Calculated properties

compound & symmetry & case & method & remark & result \\
\hline
unsupported (100) thin film of I41/amd anatase TiO2 with a thickness of 8 metal-atom layers & - & 2×1 cell, with 2 NH3 taken up on each face per 72 Å² cell & PBEsol on r2SCAN+rVV10 geometries & not checked against measurements; sensitive to the arrangement of H & magnitude of the difference between its faces' vacuum levels 0.00 eV \\
polar orthorhombic HfO2 (space group 29) with cation-site Lu at 18.8% and compensating O vacancies on 4.69% of the O sublattice & - & stress-free, one quasi-random Hf26Lu6O61 cell, single domain, axis 1 the long one and 3 along the polarization as counted from fluorite & r2SCAN+rVV10 & the polar phase is strongly distorted; a more distorted form of the stress-free polar phase is lower & clamped-ion piezoelectric constant e33 0.37 C/m²; internal-strain part of the piezoelectric constant e33 -0.05 C/m²; clamped-ion elastic constant C33 446 GPa \\
gaseous SiHClBr2⁻ & - & doublet, anion of: dibromochlorosilane & ωB97X-D3(BJ) & - & Cl-Si-H angle 103 degrees \\
gaseous SnC2H6S, the monomer of Sn3(Me)6S3 & - & from the crystal with space group P43212, 4 formula units per primitive cell & rev-vdW-DF2 & - & dipole moment 4.84 D \\
amorphous SiO2 with 2.1 OSiMe3 and 2.1 OH per nm² & - & O atom (in O4Ru; bonded to Ru, and to C of the surface) of reacted RuO4 (turned into CH3O4Ru (with CH3 from the slab, on Si)), coverage 0.69 per nm² & r2SCAN ΔSCF on r2SCAN+rVV10 geometries & not checked against measurements; one small patch, and a learned potential made the glass; the surface is metastable, as it has a lower form; other products may be lower & core-level O 1s binding-energy shift (relative to O bonded to Ru in gaseous RuO4) -2.33 eV; initial-state part of the O 1s shift (relative to O bonded to Ru in gaseous RuO4) -1.71 eV; final-state (screening) part of the O 1s shift (relative to O bonded to Ru in gaseous RuO4) -0.62 eV \\
HfCp(NMe2)3 adsorbed on bare Ir(111) & - & coverage 0.98 per nm², intact & vdW-DF2 & the same calculation in r2SCAN+rVV10 missed its lab check & adsorption energy (negative if bound) -1.09 eV \\
TiN(100) (bare) vs. a-Si3N4 (NH2: 4.3 nm⁻², NH: 4.3 nm⁻²) & - & initial uptake of (2,4-dimethylpentadienyl)(ethylcyclopentadienyl)ruthenium after the inhibitor butanal (100 Pa; a layer with a one-molecule gap in each cell wherever it stays), precursor at 10 Pa & transition-state theory on optB88-vdW//r2SCAN+rVV10 (no better than guessing on published processes) & r2SCAN+rVV10 missed its lab check on sticking probabilities; first steps on ideal surfaces, not a film's selectivity; one patch of a glass that a learned potential made; the limits are for a further step that takes 1 s or no time; the slab has a lower form; this approach missed its lab check on selectivity; uptake on Si3N4 may be too low; uptake on TiN(100) may be too low & lower limit of log10 of the uptake rate on TiN(100) over that on Si3N4 (150 °C) -46.5; upper limit of log10 of the uptake rate on TiN(100) over that on Si3N4 (150 °C) -38.5 \\
adlayer of TaCp on Al-terminated Al3Ta(110) & - & 1.86 nm² cell & r2SCAN+rVV10//rev-vdW-DF2 & not checked against measurements; at best metastable in rev-vdW-DF2; a forced packing, past saturation; may be too high, as it was run without spin & mean formation energy per adsorbate (4.8 per nm², against Ta(s), CH4(g) and H2(g)) 6.47 eV \\
a-Si3N4 surface bearing 4.3 NH2 groups and 4.3 NH groups per nm² & - & reaction NH2* + Hacac → acac* + NH3 (Hacac = acetylacetone (enol)), 1.16 nm² cell & HSE06-D3(BJ)//r2SCAN+rVV10 & not checked against measurements; its edge-sharing tetrahedra may be unusually reactive; one patch of a glass that a learned potential made; the slab has a lower form & reaction energy (from the separated reactants to the separated products) -0.50 eV \\
β-Ga2O3 & C2/m & Co on Ga's site, charge -1, spin 3/2, on the Ga site with 6 O at a mean 2.00 Å, about Cs symmetry, nucleus: Ga with 4 O at 1.84 Å, 3.44 Å from the atom with the most spin, mean of 2 alike & r2SCAN on HSE06 geometries & - & quadrupole coupling eQVzz/h of ⁶⁹Ga -15.3 MHz; net spin on the atom (in its Voronoi cell) 0.002 electrons \\
Cl-terminated Ge(111) & - & reaction SiH4(g) + Cl* → SiH3* + HCl(g) (exchange with a surface group; the two bonds swap partners) at a surface Ge atom, 1.25 nm² cell & r2SCAN+rVV10 & not checked against measurements & activation barrier (from the adsorbed state) 2.41 eV; transition-state energy (relative to the separated reactants) 2.28 eV; reverse barrier (from the adsorbed products) 2.31 eV; overall barrier (largest rise from any state to a later one, desorption included) 2.41 eV \\
SiC & P63mc & single Shockley stacking fault (1SSF) (4,2) on the (0001) plane, 6H polytype, Zhdanov numbers counted towards the Si face & r2SCAN with an RPA correction & - & fault energy 1.5 mJ/m² \\
gas-phase conversion of Ru(dmbd)(CO)2 into RuH(dmbd)(CH3)(CO)2 through oxidative addition of CH4 & - & dmbd: 2,3-dimethylbutadiene & ωB97X-D3(BJ) & a species has a lower, rearranged form; the path may end in a higher isomer of the product & reaction entropy at 298 K and 1 bar -153.6 J/(mol K); zero-point contribution to the reaction enthalpy 2.0 kJ/mol \\
M-phase (P21/c) ZrO2 (001) film with 6 layers of metal ions and vacuum on both sides & - & at +3% biaxial strain, bare & r2SCAN+rVV10 & not checked against measurements & mean bond length of O bound to 2 cations (at the surface) 2.06 Å; mean Bader charge of O bound to 2 cations (at the surface) -1.28 e; mean bond length of O bound to 3 cations (at the surface) 2.11 Å; mean Bader charge of O bound to 3 cations (at the surface) -1.33 e \\
a-SiOC (9 at.% C, H-free, Si42C10O64 supercell) & - & reaction Si-C + NH3 → Si-NH2 + H-C of one molecule with one Si-C bond, at one 1.89 Å bond picked as typical, with the attacked Si bonded to 3 O and 1 C, and the leaving C to 4 Si at angles of 107°, 114° and 117° to the bond & transition-state theory on r2SCAN+rVV10 & not checked against measurements; the glass is a bond-switching model; other bonds change too; may be several orders of magnitude too high; includes the molecule's move from another atom, where it may react more easily; no tunnelling or back reaction & log10 of the rate constant in s⁻¹ (once the molecule is beside the bond, 25 °C) -33.5 \\
oxygen vacancy near the a-Al2O3/a-SiO2 interface & - & 0.6 Å into the amorphous Al2O3 from interface 1, total charge 0, reaction: the O vacancy + H2 → 2 H on its cations & HISS & one path at one site in one model; not checked against measurements & energy of the initial state relative to the neutral site alone and H2 in the gas 0.70 eV; energy of the transition state relative to the neutral site alone and H2 in the gas 1.55 eV; energy of the final state relative to the neutral site alone and H2 in the gas -0.49 eV \\